Calculated properties

Calculations on As substituting for Se (next to 3 Pt) in Sn4PtS8Se2 (P3m1) (1 in 6) with r²SCAN+D3(BJ) yield an energy of substitution of 0.85 eV.